Computed values

LAK + Landauer transport predicts that oxygen interstitial at the asymmetric Σ33 grain boundary (-2 -13 5)/(-3 -3 2) in body-centered cubic molybdenum, 33.6° misorientation (site ranked 2 of 90 by stability with a machine-learned interatomic potential (1 = most stable), 0.72 solute atoms/nm²) (remark: the same calculation in r2SCAN missed its lab check on pure metals' clean boundaries) has a ΔRA relative to the clean boundary of 0.056 fΩ m², a RA product of 0.943 fΩ m², a mean reflection coefficient for electrons arriving from the (-2 -13 5) grain of 52.8 %, a mean reflection coefficient for electrons arriving from the (-3 -3 2) grain of 52.3 % and a Landauer G/A of 0.5570 ×10¹⁵ S/m².